DFT results

As measured, HfOsAs (P-62m) has a band gap of 0 eV (C22 (Fe2P type), a metal, no gap).
Q: What does PBEsol give for HfOsAs [P-62m]?
A: The calculated band gap is 0.00 eV.